When an O atom (neighbours Ga at 1.82 Å (which has 4 O), Zn at 1.99 Å (4 O), In at 2.10 Å (5 O); 2.57 Å from the defect) at an O vacancy (charge +2; the missing O was bonded to 2 In and 1 Ga; nearest metals In at 1.4 Å, In at 2.5 Å, Zn at 2.9 Å, Ga at 3.0 Å and Zn at 3.3 Å) in a-In–Ga–Zn–O with cation ratio In:Ga:Zn = 5:1:3 (broadening width 1 eV, energies corrected to reproduce the experimental peak in ZnO) is calculated with r2SCAN with half a core hole (remark: such values missed their lab check; a learned potential made the glass; includes a lasting rearrangement of the glass), the O K-edge XANES onset energy at σ = 0.25 Mb is 531.56 eV, the O K-edge XAS intensity-weighted average energy (IWAE, 528–548 eV) is 538.78 eV, the O K-edge XANES peak energy (peak 1 of 4) is 534.5 eV, the E_peak (O K-edge XAS, 2nd of 4 peaks) is 537.4 eV, the O K-edge photoabsorption peak location (no. 3 of 4) is 540.9 eV and the position of the 4th of 4 absorption peaks at the O K edge is 546.6 eV.